{"compound": "RuFeRhGa", "space_group": "F-43m", "system": "(110) surface, 8.4 Å film", "method": "PBEsol", "mean distance to the closest neighbouring atom [Å]": 2.517, "film thickness t from the outermost nuclear positions [Å]": 6.590, "minimum atomic pair distance r_min [Å]": 2.462}
{"compound": "AlGeO3", "space_group": "P-31m", "system": "(11-20) surface, 4.8 Å film", "method": "r2SCAN", "mean distance to the closest neighbouring atom [Å]": 1.732, "film thickness t from the outermost nuclear positions [Å]": 4.269, "minimum atomic pair distance r_min [Å]": 1.703}